Compound  Symmetry  Case  Method  Remark  Result
Zn<sub>4</sub>Ba<sub>3</sub>Ge<sub>2</sub>  C2/m, #12  neutral germanium monovacancy, periodic cell with 27 atoms  r2SCAN+SOC  doubtful: the average over energy may be far from the value at the Fermi level itself, and can even change the other way  density of states within about 0.4 eV of the Fermi level 0.606 states/eV per atom
PtCaP  Pmc2<sub>1</sub>, #26  neutral phosphorus monovacancy (site 2 of 2), periodic cell with 24 atoms  DFT-r2SCAN  -  mean outward shift of the defect site's first shell of neighbours -0.015 Å; largest shift of a host atom 0.147 Å
Sn<sub>4</sub>Ni<sub>3</sub>  R-3m, #166  (10-11) surface, 10.5 Å thick  DFT-r2SCAN  -  density of states within about 0.2 eV of the Fermi level 0.509 states/eV per atom
Sn<sub>4</sub>Nb<sub>3</sub>TaZr<sub>2</sub>Hf<sub>2</sub>  C2, #5  -  r2SCAN+D3(BJ)-ATM  -  volume 20.8 Å³/atom
Sc<sub>2</sub>LuMg<sub>3</sub>N<sub>3</sub>O<sub>3</sub>  C2/m, #12  -  SevenNet-l3i5 (machine-learned potential)  -  formation energy -2.24 eV/atom
Al<sub>4</sub>Ni<sub>2</sub>PtIr  Cm, #8  copper at the nickel position (next to 8 Al, 4 Ir, 1 Ni and 1 Pt), 1/8 substitution  vdW-DF-C09  -  density of states within about 0.4 eV of the Fermi level 0.414 states/eV per atom
Zn<sub>2</sub>AgLa  Fm-3m, #225  -  HISS  -  theoretical band gap 0.00 eV
GeHfO3  R3m  Ta substituting for Hf, 1 in 9  GAM  -  net spin moment of the cell 0.999 μB; largest spin moment on one atom 0.588 μB
SnFeLaSrO<sub>6</sub>  Pc, #7  aluminum at the tin position, 1/4 substitution  r2SCAN+rVV10  not the ground state  net spin moment of the cell 19 μB; largest spin moment on one atom 3.936 μB
BeMgSe<sub>2</sub>  Cm, #8  (010) surface, 7.7 Å thick  DFT-PBEsol  -  surface energy 0.45 J/m2
FeRuCo4Ga8  P4/mmm  -  DFT-PBEsol  -  volume 13.3 Å³/atom
Ti<sub>2</sub>Si  I4/mcm, #140  (100) surface, 12.2 Å thick  HSE12s  -  theoretical band gap 0.00 eV